Calculated properties

Neutral Sc_Co in hexagonal Co3PtSc2 (space group #194) (vs. pure elements, 36 atoms/cell) was studied in r²SCAN (remark: doubtful: it includes the strain energy of another functional's geometry), where its ΔEf equals 1.4 eV.
Neutral V_Sr in rhombohedral IrNiSrZn (space group #160) (vs. pure elements, 32 atoms/cell) was studied in r²SCAN, where its ΔEf equals 2.9 eV.
Within HSE06, neutral H_i in hexagonal BaGa6Ni4 (space group #187) (vs. pure elements, 33 atoms/cell) (remark: doubtful: it includes the strain energy of another functional's geometry) is found to have a ΔEf of 0.1 eV.
Within MS-PBEl, neutral Zr_Hf in tetragonal HfO4Zr (space group #109) (vs. pure elements, 24 atoms/cell) (remark: doubtful: it includes the strain energy of another functional's geometry) is found to have a ΔEf of 0.1 eV.
Within r²SCAN+rVV10, neutral In_Si in monoclinic Cu2In2S6Si (space group #9) (vs. pure elements, 44 atoms/cell) is found to have a ΔEf of 2.2 eV.
Within HSE06, neutral V_Te (next to 2 Hg and 2 Mg) in orthorhombic Hg3MgSe2Te2 (space group #25) (vs. pure elements, 32 atoms/cell) (remark: doubtful: it includes the strain energy of another functional's geometry) is found to have a ΔEf of 2.3 eV.
Within r²SCAN, neutral Au_Ca in tetragonal Al2AuCaPt (space group #129) (vs. pure elements, 30 atoms/cell) is found to have a ΔEf of 2.7 eV.
Within r²SCAN, neutral V_Al (14-fold site) in trigonal Al3Co4Ti2 (space group #164) (vs. pure elements, 36 atoms/cell) (remark: doubtful) is found to have a ΔEf of 2.2 eV.